First-principles data

a-TiO₂, reaction Ti-O + H2O → Ti-OH + H-O of one molecule with one Ti-O bond, one site picked for a low TS (d(Ti–O) = 1.92 Å, CN(attacked Ti) = 5 O, CN(leaving O) = 3 Ti, ∠Ti–O–Ti = 105° and 114° to the bond), product by r2SCAN+rVV10 (remark: a learned potential made the glass; other bonds change too; the attacked bond doesn't fully break) → net Bader charge of the titanium atom under attack 2.34 e, Bader charge on the leaving O atom -1.32 e, partial charge (Bader) on the molecule's O -1.24 e, Bader charge on the transferred H atom 0.68 e